Calculated properties

When Au1 Ba1 Si1 (P$\bar{6}$m2) is calculated with MS-PBEl (remark: doubtful: it includes the strain energy of another functional's geometry), the energy of formation is -0.59 eV per atom.
When Br1 Cl1 Cu2 I2 Na2 (P3m1) (m/n superlattice, m = 1, n = 1) is calculated with HSE06, the energy of formation is -1.08 eV per atom.
We ran HSE06 on Ag1 Ta3 (P4/mmm) (remark: doubtful: it includes the strain energy of another functional's geometry) and found that its energy of formation is 0.23 eV per atom.
We ran r²SCAN on Bi1 Mg1 Sr1 (I4/mmm) and found that its energy of formation is -0.74 eV per atom.
When Mn1 O2 Se2 Sr2 Zn1 (P3m1) is calculated with PBEsol, the energy of formation is -1.74 eV per atom.
We ran SevenNet-0 (machine-learned potential) on Ca2 Cu1 Ge1 Ni3 Si1 (P3m1) (m/n superlattice, m = 1, n = 1) and found that its energy of formation is -0.45 eV per atom.
We ran rMS-RPBEl on Al3 Cu1 Pt1 Ru1 (Cmmm) (m/n superlattice, m = 1, n = 1) (remark: doubtful: it includes the strain energy of another functional's geometry) and found that its energy of formation is -0.73 eV per atom.
We ran r²SCAN on ZnPd3Cu2 (P-3m1) and found that its energy of formation is -0.34 eV per atom.
When Ge2 Hf1 Zr1 (P2$_{1}$/m) (m/n superlattice, m = 4, n = 4) is calculated with optB88-vdW (remark: doubtful: it includes the strain energy of another functional's geometry), the energy of formation is -0.65 eV per atom.
When Ag1 Ce2 Cu1 O2 S2 (P2$_{1}$/m) (m/n superlattice, m = 2, n = 2) is calculated with MACE-MPA-0 (machine-learned potential), the energy of formation is -2.00 eV per atom.
We ran LDA on As1 Rb1 Zn1 (P6$_{3}$/mmc) and found that its energy of formation is -0.45 eV per atom.
We ran LDA on Hf2 Ir3 (I4/mmm) (remark: doubtful: it includes the strain energy of another functional's geometry) and found that its energy of formation is -0.71 eV per atom.